Computed values

a shorted capacitor of wurtzite Al0.67Sc0.33N (0001) between Ti-ended TiN(111) electrodes, 8 cation planes thick, ordered alloy with zigzag chains of the rarer cation, rock-salt TiN strained to fit the film, single domain, with Si in place of all the outermost cations at its top interface / r2SCAN+rVV10 (remark: not checked against measurements; the electrode is strained by up to 5.6%; an interface reacted; carriers spilled into the film in r2SCAN+rVV10, so barriers and fields reflect a pinned band edge, not the interface; such voltages were far off in lab checks, mostly with the wrong sign) / top-minus-bottom electron barrier asymmetry at D = 0, expressed as a voltage -0.48 V
short-circuited TiN(111)/Hf0.5Zr0.5O2(001)/TiN(111) capacitor with a polar Pca2_1 film and Ti-terminated electrodes, 8 cation planes thick, ordered alloy, rock-salt TiN strained to fit the film, abrupt single-domain model, polarization counted from cubic fluorite, with 1 O added for each outermost cation at its top interface / LDA on r2SCAN+rVV10 geometries (remark: not checked against measurements; a band edge is near the Fermi level in r2SCAN+rVV10, so carriers may spill into the film; electrons in the film probably pin an interface's barrier; such voltages were far off in lab checks, mostly with the wrong sign) / top-minus-bottom electron barrier asymmetry at D = 0, expressed as a voltage 0.37 V